DFT results

TaVFe2 (P4/mmm) by r²SCAN => V quadrupolar coupling constant CQ (absolute value) 0.257 MHz, max. NQR freq. (V) 0.055 MHz, Fe-site Vzz -0.55 ×10²¹ V/m², EFG asymmetry parameter η at the Fe site 0.00
C12H10Cl2N2O4Pd (P-1) by r2SCAN+rVV10 => Cl quadrupolar coupling constant CQ (absolute value) 36.0 MHz, max. NQR freq. (Cl) 18.0 MHz
Ba4CaCu2Fe4F28 (C2) by r2SCAN+U => Cu quadrupolar coupling constant CQ (absolute value) 72.9 MHz, max. NQR freq. (Cu) 37.5 MHz
BaPt2Ga (P6_3/mmc) by r²SCAN => Ga quadrupolar coupling constant CQ (absolute value) 41.2 MHz, max. NQR freq. (Ga) 20.6 MHz
NaScSnBr6 (P-31c) by r2SCAN+rVV10 => Br quadrupolar coupling constant CQ (absolute value) 137 MHz, max. NQR freq. (Br) 73.1 MHz
RbMnUS3 (Cmcm) by r2SCAN+rVV10 => Mn quadrupolar coupling constant CQ (absolute value) 40.2 MHz, max. NQR freq. (Mn) 12.0 MHz
Zr6CuO (P-1) by r²SCAN => O quadrupolar coupling constant CQ (absolute value) 0.951 MHz, max. NQR freq. (O) 0.269 MHz
CaNi3Zn2 (P6/mmm) by r²SCAN => Ni quadrupolar coupling constant CQ (absolute value) 12.0 MHz, max. NQR freq. (Ni) 6.01 MHz, Zn-site Vzz -7.69 ×10²¹ V/m², EFG asymmetry parameter η at the Zn site 0.00, Zn quadrupolar coupling constant CQ (absolute value) 22.7 MHz, max. NQR freq. (Zn) 6.81 MHz
La2PdZn4Ge3 (P-4m2) by r²SCAN => Pd quadrupolar coupling constant CQ (absolute value) 73.2 MHz, max. NQR freq. (Pd) 21.9 MHz
Li3Sc3USe8 (R-3m) by r²SCAN => Sc quadrupolar coupling constant CQ (absolute value) 2.97 MHz, max. NQR freq. (Sc) 0.618 MHz
C8H8Cl2N4Zn (Ccce) by r2SCAN+rVV10 => N quadrupolar coupling constant CQ (absolute value) 4.04 MHz, max. NQR freq. (N) 3.51 MHz, Cl-site Vzz 7.12 ×10²¹ V/m², EFG asymmetry parameter η at the Cl site 0.06, Cl quadrupolar coupling constant CQ (absolute value) 14.1 MHz, max. NQR freq. (Cl) 7.04 MHz
MnCoGe (P4/nmm) by r²SCAN => Co quadrupolar coupling constant CQ (absolute value) 9.46 MHz, max. NQR freq. (Co) 2.03 MHz, Ge-site Vzz -3.17 ×10²¹ V/m², EFG asymmetry parameter η at the Ge site 0.00, Ge quadrupolar coupling constant CQ (absolute value) 15.0 MHz, max. NQR freq. (Ge) 2.50 MHz